* PdInSn (Amm2): GGA-PBEsol volume 20.7 Å³ per atom
* MoSSe, sheet, +3% biaxial strain in its plane: SCAN ionization potential 5.73 eV
* WMoSe2Te2 (P3m1), -1.5% biaxial strain in the (0001) plane: optB88-vdW (remark: doubtful: the k-points may have missed a band edge, or a crossing of bands) mean electron mass 0.56 electron masses
* K2Na3Cl5 (I4/mmm): GGA-PBEsol volume 25.7 Å³ per atom
* CoPdSi2 (P21): PET-OMat-S (machine-learned potential) bulk modulus 182 GPa
* NiPdGe2 (Pmn21), -1.5% biaxial strain in the (001) plane: r2SCAN+rVV10 density of states within about 0.2 eV of the Fermi level 0.290 states/eV per atom
* Sb4SeTe5 (Cm): HSE06@PBE (remark: doubtful: the step to a band edge, which was taken from another method's bands, may not hold here) theoretical smallest direct gap 0.379 eV
* Cd3SnSe3Te (P3m1), on the lattice of Cd3ZnSe3Te: PET-OMAD-S (machine-learned potential) lowest optical phonon at the zone centre (negative if imaginary) -33.15 cm⁻¹
* ScInN2 (P4/mmm), +3.6% uniaxial strain along [110], other dimensions held: GGA-PBE energy relative to the unstrained cell 12.51 meV/atom, uniaxial stress, positive in tension 8.899 GPa
* TaPtSi2 (Pmn21): PET-OMAD-S (machine-learned potential) volume 14.5 Å³ per atom
* Ti2Ni (I4/mcm), on the lattice of Zr2Ni: r2SCAN meta-GGA theoretical band gap 0.00 eV
* CoFe (Pm-3m): GGA-PBE density of states within about 0.2 eV of the Fermi level 0.643 states/eV per atom, mean Fermi velocity 3.743 10⁵ m/s, spin polarisation near the Fermi level -54.25 %, largest spin moment on one atom 2.857 μB, energy relative to the P-6m2 structure -307.6 meV/atom [lab value: ordered moment = 2.9 μB (for Fe, ordered alloy, neutron diffraction and magnetometer)]
* Pd4SiGe3 (Pm): rSCAN theoretical band gap 0.00 eV
* CoCl2, sheet, +4% uniaxial strain along a shortest lattice vector: r2SCAN meta-GGA largest spin moment on one atom 2.636 μB
* BaCo2AsPO8 (R3): DFT-LDA (remark: doubtful) density of states within about 0.4 eV of the Fermi level 0.334 states/eV per atom, spin polarisation near the Fermi level -99.25 %
* InBAsP (Pmn21): r2SCAN+D3(BJ) (remark: doubtful: it includes the strain energy of another functional's geometry) energy of formation -0.09 eV per atom
* ScCuOTe (Pmm2): GGA-PBEsol (remark: without LO-TO splitting) top optical phonon 437 cm⁻¹
* NbC (Fm-3m), on the lattice of VC: MACE-MPA-0 (machine-learned potential) longitudinal speed of sound in a polycrystal 10.54 km/s, transverse speed of sound in a polycrystal 5.549 km/s, elastic Debye temperature 888.6 K [lab value: unstrained NbC (NaCl type, Fm-3m): Debye temperature = 637 K (298 K, diffraction, X-ray Debye-Waller factors)]
* Hg2SeTe (R-3m), on the lattice of Cd2SeTe: GGA-PBE theoretical band gap 0.00 eV
* layered perovskite Sr2MoO4: PET-OMat-S (machine-learned potential) volume 14.9 Å³ per atom
* Ga2PAs (P3m1): GGA-PBEsol (remark: doubtful) mean electronic relative permittivity 12.65, long-wavelength refractive index (mean over directions) 3.557
* B2 LiMg (Pm-3m), at 1.5 GPa: PET-OMAD-S (machine-learned potential) volume 18.8 Å³ per atom
* YSc2In2N5 (R3m): DFT-LDA mean electron mass 0.54 electron masses
* double perovskite Ba2InTaO6: GGA-PBEsol (remark: doubtful) hole mass (harmonic mean over directions) 1.333 m_e
* CuGaSeTe (I212121), +2% biaxial strain in the (001) plane: PET-MAD-S 1.6 (machine-learned potential) (remark: without LO-TO splitting) top optical phonon 216 cm⁻¹
* Cu3AsSe4 (I-42m), +1.5% uniaxial strain along [001]: GGA-PBEsol theoretical band gap 0.00 eV [lab value: unstrained Cu3AsSe4 (I-42m): band gap = 0.88 eV (298 K)]
* HfZr2CrN4 (C2/m), on the lattice of HfZr2TiN4: SCAN net moment 0.28 μB per atom
* ZrTi3Si4 (Pmm2): GGA-PBE lattice constant a 3.682 Å, lattice constant b 7.498 Å, lattice constant c 4.569 Å, density 4.570 g/cm³, mean distance to the nearest neighbour 2.621 Å, shortest distance from Si to its first shell of neighbours 2.552 Å
* Pt3Se4Te2, sheet, -1% biaxial strain in its plane: GGA-PBE density of states within about 0.2 eV of the Fermi level 0.258 states/eV per atom
* ScAlO3 (R32): GGA-PBEsol lattice constant a 5.064 Å, lattice constant c 13.57 Å, density 3.965 g/cm³, mean distance to the nearest neighbour 1.956 Å, shortest distance from O to its first shell of neighbours 1.911 Å, longest distance from O to its first shell of neighbours 2.009 Å [lab value: ScAlO3 (perovskite, Pnma): density = 4.28 g/cm³]
* ZnGeAs2 (P-4m2): GGA-PBEsol (remark: doubtful) density of states within about 0.2 eV of the Fermi level 0.056 states/eV per atom
* Mg6SSe3Te2 (P3m1): HSEsol theoretical band gap 2.36 eV